Within hybrid DFT (HSE06), InMgY (P-62m) (r2SCAN structure) is found to have a Sharvin conductance per unit area through the (0001) plane of 0.121 ×10¹⁵ S/m², a Sharvin conductance per unit area through the (10-10) plane of 0.0625 ×10¹⁵ S/m², a Sharvin conductance per unit area through the (11-20) plane of 0.0610 ×10¹⁵ S/m² and a Sharvin conductance per unit area through the (10-11) plane of 0.107 ×10¹⁵ S/m².
Within DFT (PBEsol), Al2Ba3Ge2 (Immm) (r2SCAN structure, axes a < b < c) is found to have a Sharvin conductance per unit area through the (111) plane of 0.238 ×10¹⁵ S/m².
RuSb (Pnma) (r2SCAN structure, axes b < a < c) was studied in r2SCAN with spin–orbit coupling, where its Sharvin conductance per unit area through the (001) plane equals 0.523 ×10¹⁵ S/m², its Sharvin conductance per unit area through the (100) plane equals 0.520 ×10¹⁵ S/m², its Sharvin conductance per unit area through the (010) plane equals 0.678 ×10¹⁵ S/m², its Sharvin conductance per unit area through the (110) plane equals 0.664 ×10¹⁵ S/m², its Sharvin conductance per unit area through the (101) plane equals 0.499 ×10¹⁵ S/m² and its Sharvin conductance per unit area through the (011) plane equals 0.680 ×10¹⁵ S/m².
Within DFT (PBEsol), Pt5Ti3 (Ibam) (r2SCAN structure, axes a < c < b) is found to have a Sharvin conductance per unit area through the (111) plane of 0.382 ×10¹⁵ S/m².
Within LAK, β-SnLi (r2SCAN structure) is found to have a Sharvin conductance per unit area through the (001) plane of 0.379 ×10¹⁵ S/m², a Sharvin conductance per unit area through the (100) plane of 0.373 ×10¹⁵ S/m², a Sharvin conductance per unit area through the (110) plane of 0.395 ×10¹⁵ S/m², a Sharvin conductance per unit area through the (101) plane of 0.375 ×10¹⁵ S/m² and a Sharvin conductance per unit area through the (111) plane of 0.395 ×10¹⁵ S/m².
Within DFT (PBEsol), Ni2LaSi2 (I4/mmm) (r2SCAN structure) is found to have a Sharvin conductance per unit area through the (001) plane of 0.657 ×10¹⁵ S/m², a Sharvin conductance per unit area through the (100) plane of 0.632 ×10¹⁵ S/m², a Sharvin conductance per unit area through the (110) plane of 0.603 ×10¹⁵ S/m², a Sharvin conductance per unit area through the (101) plane of 0.672 ×10¹⁵ S/m² and a Sharvin conductance per unit area through the (111) plane of 0.633 ×10¹⁵ S/m².
Within r2SCAN with spin–orbit coupling, rock-salt tin arsenide (remark: not checked against measurements) is found to have a Sharvin conductance per unit area through the (001) plane of 0.689 ×10¹⁵ S/m², a Sharvin conductance per unit area through the (110) plane of 0.792 ×10¹⁵ S/m², a Sharvin conductance per unit area through the (111) plane of 0.838 ×10¹⁵ S/m² and a ballistic conductance per area, mean over all planes of 0.779 ×10¹⁵ S/m².
C15 NaPt2 (Fd-3m) (r2SCAN structure) was studied in DFT (PBEsol), where its Sharvin conductance per unit area through the (001) plane equals 0.574 ×10¹⁵ S/m², its Sharvin conductance per unit area through the (110) plane equals 0.568 ×10¹⁵ S/m² and its Sharvin conductance per unit area through the (111) plane equals 0.524 ×10¹⁵ S/m².
Within r2SCAN with spin–orbit coupling, Cu4Zr3Ge2 (P-62m) (r2SCAN structure) is found to have a Sharvin conductance per unit area through the (0001) plane of 0.204 ×10¹⁵ S/m², a Sharvin conductance per unit area through the (10-10) plane of 0.220 ×10¹⁵ S/m², a Sharvin conductance per unit area through the (11-20) plane of 0.219 ×10¹⁵ S/m² and a Sharvin conductance per unit area through the (10-11) plane of 0.226 ×10¹⁵ S/m².
Within LAK, ScNiAl2 (Cmcm) (r2SCAN structure, axes a < c < b) is found to have a Sharvin conductance per unit area through the (111) plane of 0.521 ×10¹⁵ S/m².
MoZrSi (Pnma) (r2SCAN structure, axes b < a < c) was studied in hybrid DFT (HSE06), where its Sharvin conductance per unit area through the (111) plane equals 0.283 ×10¹⁵ S/m².
Ti2InN (P63/mmc) (r2SCAN structure) was studied in r2SCAN with spin–orbit coupling, where its Sharvin conductance per unit area through the (0001) plane equals 0.464 ×10¹⁵ S/m², its Sharvin conductance per unit area through the (10-10) plane equals 0.408 ×10¹⁵ S/m², its Sharvin conductance per unit area through the (11-20) plane equals 0.410 ×10¹⁵ S/m² and its Sharvin conductance per unit area through the (10-11) plane equals 0.415 ×10¹⁵ S/m².
Zn4La (Cmcm) (r2SCAN structure, axes c < a < b) was studied in r2SCAN with spin–orbit coupling, where its Sharvin conductance per unit area through the (001) plane equals 0.484 ×10¹⁵ S/m², its Sharvin conductance per unit area through the (100) plane equals 0.398 ×10¹⁵ S/m², its Sharvin conductance per unit area through the (010) plane equals 0.393 ×10¹⁵ S/m², its Sharvin conductance per unit area through the (110) plane equals 0.401 ×10¹⁵ S/m², its Sharvin conductance per unit area through the (101) plane equals 0.446 ×10¹⁵ S/m² and its Sharvin conductance per unit area through the (011) plane equals 0.473 ×10¹⁵ S/m².
Within RPBE, Cu3Ti-type SnCu3 (with the a axis shorter than b) (remark: not checked against measurements) is found to have a Sharvin conductance per unit area through the (001) plane of 0.685 ×10¹⁵ S/m², a Sharvin conductance per unit area through the (100) plane of 0.710 ×10¹⁵ S/m², a Sharvin conductance per unit area through the (010) plane of 0.741 ×10¹⁵ S/m², a Sharvin conductance per unit area through the (110) plane of 0.739 ×10¹⁵ S/m², a Sharvin conductance per unit area through the (101) plane of 0.735 ×10¹⁵ S/m² and a Sharvin conductance per unit area through the (011) plane of 0.705 ×10¹⁵ S/m².
LaNiBN (P4/nmm) (r2SCAN structure) was studied in r2SCAN with spin–orbit coupling, where its Sharvin conductance per unit area through the (001) plane equals 0.453 ×10¹⁵ S/m², its Sharvin conductance per unit area through the (100) plane equals 0.682 ×10¹⁵ S/m², its Sharvin conductance per unit area through the (110) plane equals 0.694 ×10¹⁵ S/m², its Sharvin conductance per unit area through the (101) plane equals 0.647 ×10¹⁵ S/m² and its Sharvin conductance per unit area through the (111) plane equals 0.667 ×10¹⁵ S/m².
γ-TiCu (P4/nmm) was studied in hybrid DFT (HSE06) (remark: not checked against measurements), where its Sharvin conductance per unit area through the (001) plane equals 0.405 ×10¹⁵ S/m², its Sharvin conductance per unit area through the (100) plane equals 0.683 ×10¹⁵ S/m², its Sharvin conductance per unit area through the (110) plane equals 0.643 ×10¹⁵ S/m², its Sharvin conductance per unit area through the (101) plane equals 0.646 ×10¹⁵ S/m², its Sharvin conductance per unit area through the (111) plane equals 0.624 ×10¹⁵ S/m² and its ballistic conductance per area, mean over all planes equals 0.599 ×10¹⁵ S/m².
Al2CaGe2 (P-3m1) (r2SCAN structure) was studied in LAK (remark: its Fermi surface is small, so slight doping could change this greatly), where its Sharvin conductance per unit area through the (0001) plane equals 0.00665 ×10¹⁵ S/m², its Sharvin conductance per unit area through the (10-10) plane equals 0.0119 ×10¹⁵ S/m², its Sharvin conductance per unit area through the (11-20) plane equals 0.0120 ×10¹⁵ S/m² and its Sharvin conductance per unit area through the (10-11) plane equals 0.0112 ×10¹⁵ S/m².
delta-Ni3Sb (r2SCAN structure, axes a < c < b) was studied in hybrid DFT (HSE06), where its Sharvin conductance per unit area through the (001) plane equals 0.884 ×10¹⁵ S/m², its Sharvin conductance per unit area through the (100) plane equals 0.985 ×10¹⁵ S/m², its Sharvin conductance per unit area through the (010) plane equals 0.753 ×10¹⁵ S/m², its Sharvin conductance per unit area through the (110) plane equals 0.938 ×10¹⁵ S/m², its Sharvin conductance per unit area through the (101) plane equals 0.980 ×10¹⁵ S/m² and its Sharvin conductance per unit area through the (011) plane equals 0.809 ×10¹⁵ S/m².
Within LAK, ScGe (Cmcm) (remark: not checked against measurements) is found to have a Sharvin conductance per unit area through the (001) plane of 0.781 ×10¹⁵ S/m², a Sharvin conductance per unit area through the (100) plane of 0.226 ×10¹⁵ S/m², a Sharvin conductance per unit area through the (010) plane of 0.321 ×10¹⁵ S/m², a Sharvin conductance per unit area through the (110) plane of 0.250 ×10¹⁵ S/m², a Sharvin conductance per unit area through the (101) plane of 0.582 ×10¹⁵ S/m² and a Sharvin conductance per unit area through the (011) plane of 0.734 ×10¹⁵ S/m².
Nb3Si2 (P4/mbm) (r2SCAN structure) was studied in r2SCAN with spin–orbit coupling, where its Sharvin conductance per unit area through the (001) plane equals 0.426 ×10¹⁵ S/m², its Sharvin conductance per unit area through the (100) plane equals 0.610 ×10¹⁵ S/m², its Sharvin conductance per unit area through the (110) plane equals 0.587 ×10¹⁵ S/m², its Sharvin conductance per unit area through the (101) plane equals 0.483 ×10¹⁵ S/m² and its Sharvin conductance per unit area through the (111) plane equals 0.509 ×10¹⁵ S/m².
PdMgLiSb (F-43m) (r2SCAN structure) was studied in DFT (PBEsol) (remark: the lattice has imaginary phonons at 295 K in one or more functionals), where its Sharvin conductance per unit area through the (001) plane equals 0.178 ×10¹⁵ S/m², its Sharvin conductance per unit area through the (110) plane equals 0.179 ×10¹⁵ S/m² and its Sharvin conductance per unit area through the (111) plane equals 0.180 ×10¹⁵ S/m².
jacutingaite (Pt2HgSe3) (r2SCAN structure) was studied in DFT (PBEsol), where its Sharvin conductance per unit area through the (0001) plane equals 0.0805 ×10¹⁵ S/m², its Sharvin conductance per unit area through the (10-10) plane equals 0.120 ×10¹⁵ S/m², its Sharvin conductance per unit area through the (11-20) plane equals 0.120 ×10¹⁵ S/m² and its Sharvin conductance per unit area through the (10-11) plane equals 0.0974 ×10¹⁵ S/m².
Heusler AlHfCu2 was studied in DFT (PBEsol) (remark: not checked against measurements), where its Sharvin conductance per unit area through the (001) plane equals 0.602 ×10¹⁵ S/m², its Sharvin conductance per unit area through the (110) plane equals 0.640 ×10¹⁵ S/m², its Sharvin conductance per unit area through the (111) plane equals 0.680 ×10¹⁵ S/m² and its ballistic conductance per area, mean over all planes equals 0.644 ×10¹⁵ S/m².
Within hybrid DFT (HSE06), Ga2Li3 (R-3m) (r2SCAN structure) is found to have a Sharvin conductance per unit area through the (0001) plane of 0.427 ×10¹⁵ S/m², a Sharvin conductance per unit area through the (10-10) plane of 0.497 ×10¹⁵ S/m², a Sharvin conductance per unit area through the (11-20) plane of 0.494 ×10¹⁵ S/m² and a Sharvin conductance per unit area through the (10-11) plane of 0.482 ×10¹⁵ S/m².
TaB (Cmcm) was studied in RPBE (remark: not checked against measurements), where its Sharvin conductance per unit area through the (111) plane equals 0.493 ×10¹⁵ S/m² and its ballistic conductance per area, mean over all planes equals 0.513 ×10¹⁵ S/m².
Within r2SCAN with spin–orbit coupling, CoMo3B3 (Cmcm) (r2SCAN structure, axes a < b < c) is found to have a Sharvin conductance per unit area through the (001) plane of 0.491 ×10¹⁵ S/m², a Sharvin conductance per unit area through the (100) plane of 0.476 ×10¹⁵ S/m², a Sharvin conductance per unit area through the (010) plane of 0.364 ×10¹⁵ S/m², a Sharvin conductance per unit area through the (110) plane of 0.469 ×10¹⁵ S/m², a Sharvin conductance per unit area through the (101) plane of 0.479 ×10¹⁵ S/m² and a Sharvin conductance per unit area through the (011) plane of 0.431 ×10¹⁵ S/m².
Within DFT (r2SCAN), LiC6 (P6/mmm) (remark: not checked against measurements) is found to have a Sharvin conductance per unit area through the (0001) plane of 0.313 ×10¹⁵ S/m², a Sharvin conductance per unit area through the (10-10) plane of 0.712 ×10¹⁵ S/m², a Sharvin conductance per unit area through the (11-20) plane of 0.705 ×10¹⁵ S/m², a Sharvin conductance per unit area through the (10-11) plane of 0.543 ×10¹⁵ S/m² and a ballistic conductance per area, mean over all planes of 0.594 ×10¹⁵ S/m².
Ta9Ni2S6 (P-62m) (r2SCAN structure) was studied in hybrid DFT (HSE06), where its Sharvin conductance per unit area through the (0001) plane equals 0.234 ×10¹⁵ S/m², its Sharvin conductance per unit area through the (10-10) plane equals 0.0662 ×10¹⁵ S/m², its Sharvin conductance per unit area through the (11-20) plane equals 0.0672 ×10¹⁵ S/m² and its Sharvin conductance per unit area through the (10-11) plane equals 0.223 ×10¹⁵ S/m².
MnP-type nickel monosilicide (r2SCAN structure, axes b < a < c) was studied in hybrid DFT (HSE06), where its Sharvin conductance per unit area through the (001) plane equals 0.510 ×10¹⁵ S/m², its Sharvin conductance per unit area through the (100) plane equals 0.629 ×10¹⁵ S/m², its Sharvin conductance per unit area through the (010) plane equals 0.574 ×10¹⁵ S/m², its Sharvin conductance per unit area through the (110) plane equals 0.611 ×10¹⁵ S/m², its Sharvin conductance per unit area through the (101) plane equals 0.622 ×10¹⁵ S/m² and its Sharvin conductance per unit area through the (011) plane equals 0.572 ×10¹⁵ S/m².
Within r2SCAN with spin–orbit coupling, La7Pt3 (P63mc) (r2SCAN structure) is found to have a Sharvin conductance per unit area through the (0001) plane of 0.238 ×10¹⁵ S/m², a Sharvin conductance per unit area through the (10-10) plane of 0.171 ×10¹⁵ S/m², a Sharvin conductance per unit area through the (11-20) plane of 0.174 ×10¹⁵ S/m² and a Sharvin conductance per unit area through the (10-11) plane of 0.218 ×10¹⁵ S/m².
Sn4RuMg (I4/mcm) (r2SCAN structure) was studied in r2SCAN with spin–orbit coupling, where its Sharvin conductance per unit area through the (001) plane equals 0.233 ×10¹⁵ S/m², its Sharvin conductance per unit area through the (100) plane equals 0.101 ×10¹⁵ S/m², its Sharvin conductance per unit area through the (110) plane equals 0.110 ×10¹⁵ S/m², its Sharvin conductance per unit area through the (101) plane equals 0.163 ×10¹⁵ S/m² and its Sharvin conductance per unit area through the (111) plane equals 0.150 ×10¹⁵ S/m².
ψ-In2Au3 (r2SCAN structure) was studied in DFT (r2SCAN) (remark: the lattice has imaginary phonons at 295 K in one or more functionals), where its Sharvin conductance per unit area through the (0001) plane equals 0.510 ×10¹⁵ S/m², its Sharvin conductance per unit area through the (10-10) plane equals 0.607 ×10¹⁵ S/m², its Sharvin conductance per unit area through the (11-20) plane equals 0.590 ×10¹⁵ S/m² and its Sharvin conductance per unit area through the (10-11) plane equals 0.598 ×10¹⁵ S/m².